DFT results

Formula  Case  Functional  Remark  Result
Si₃N₄(0001) (β phase, clean surface)  band of the wag of CH2 bonded to C and N (2 modes per cell) at the reacting site after the step Hf(NEtMe)4 → Hf(NEtMe)3* + NEtMe*, cell area 1.5 nm²  r2SCAN+rVV10  such values missed their lab check in r2SCAN+rVV10; the product may have lower forms  intensity-weighted band centre (harmonic) 1379 cm-1
α-cristobalite SiO₂(101) surface with 4.9 single silanol groups per nm²  band of the O-H stretch of weakly hydrogen-bonded OH bonded to Hf and Si (one mode per cell) at the reacting site after the step Hf-O-H* + ZrCl4 → Hf-O-ZrCl3* + HCl (earlier: HfCl4 binds at O-H and loses Cl as HCl, then H2O replaces the grafted group's Cl with OH, releasing HCl (three times)), cell area 1.6 nm²  DFT-PBEsol  such values missed their lab check in r2SCAN+rVV10; the product may have lower forms  wave number (harmonic) 3436 cm-1
Si(100)-(2×1), with one H on each dimer atom  band of the symmetric N-C stretch of CH3 bonded to N (mixed with the rock of CH3 bonded to N; 2 modes per cell) at the reacting site after the step Si-H* + HfCp(NMe2)3 → Si-Hf(C5H5)(NMe2)2* + HNMe2, 1.2 nm² cell  DFT-PBEsol  the product may have lower forms  intensity-weighted band centre (harmonic) 949 cm-1
monoclinic hafnia  S_{O}–C_{O}, charge +4, at a 3-fold site of O, C1 symmetry, local vibrational mode: the 2nd highest of 3, mainly a stretch of O-C  PBEsol at r2SCAN's lattice  its lab check passed, but had no case like this  wave number within the harmonic approximation 1132 cm-1